Task: estimate the r²SCAN+rVV10 result for the reaction La(OiPr)* + 2 Cl* → La vacancy + LaCl2(OiPr)(g) at a top La atom (originally bonded to 8 Cl) on LaCl3(10-10) (1.96 nm² cell) (remark: not checked against measurements).
Answer: desorption energy (E_des) of the etch product 4.99 eV

Task: estimate the RPBE//r²SCAN+rVV10 result for the reaction Zr(N2H4)* + 4 F* → ZrF4(N2H4)(g) at the added Zr atom (originally bonded to 6 F) on β-ZrF₄(100) + 1 ZrF₄ unit (1.54 nm² cell) (remark: not checked against measurements).
Answer: desorption energy (E_des) of the etch product 0.13 eV

Q: What does rev-vdW-DF2//r²SCAN+rVV10 give for the reaction Hf(acac)4* + 4 H* (on O) → Hf vacancy holding 4 H + Hf(acac)4(g) at a top Hf atom (originally bonded to 6 O) on bare (-111) surface of monoclinic HfO₂ (1.31 nm² cell) (remark: not checked against measurements; a state may be metastable; crowded by its periodic images)?
A: The desorption energy (E_des) of the etch product is 3.24 eV.

Task: estimate the r²SCAN+rVV10 result for the reaction Ba(C2H5)2* → Ba vacancy + Ba(C2H5)2(g) at a top Ba atom (originally bonded to 7 F) on BaF2(111) (1.48 nm² cell) (remark: not checked against measurements).
Answer: desorption energy (E_des) of the etch product 5.32 eV

Task: estimate the RPBE//r²SCAN+rVV10 result for the reaction Al(N2H4)2* + 3 F* → AlF3(N2H4)2(g) at the added Al atom (originally bonded to 5 F) on α-AlF3(01-12) with one added AlF3 unit (1.92 nm² cell) (remark: not checked against measurements; a state may be metastable).
Answer: desorption energy (E_des) of the etch product 2.26 eV

Task: estimate the r²SCAN+rVV10 result for the reaction Cu(NMe3)2* + Cl* → Cu vacancy + CuCl(NMe3)2(g) at a top Cu atom (originally bonded to 3 Cl) on CuCl(110) (1.60 nm² cell) (remark: not checked against measurements; the whole slab distorted, so it may not be the real surface).
Answer: desorption energy (E_des) of the etch product 2.21 eV

Task: estimate the RPBE//r²SCAN+rVV10 result for the reaction Mn(en)* + 2 Cl* → Mn vacancy + MnCl2(en)(g) (en = ethylenediamine) at a top Mn atom (originally bonded to 5 Cl) on MnCl₂(10-14) (1.58 nm² cell) (remark: not checked against measurements).
Answer: desorption energy (E_des) of the etch product 0.53 eV

Task: estimate the rev-vdW-DF2//r²SCAN+rVV10 result for the reaction Al(CF3COO)3* → Al vacancy + Al(CF3COO)3(g) at a top Al atom (originally bonded to 3 O and 3 F) on F-terminated α-Al₂O₃(0001) (15.3 F/nm²) (1.37 nm² cell) (remark: not checked against measurements).
Answer: desorption energy (E_des) of the etch product 2.70 eV

Task: estimate the r²SCAN+rVV10 result for the reaction Sn(NH2)2* + 2 F* → Sn vacancy + SnF2(NH2)2(g) at a top Sn atom (originally bonded to 6 F) on SnF₄(001) (1.65 nm² cell) (remark: not checked against measurements).
Answer: desorption energy (E_des) of the etch product 5.15 eV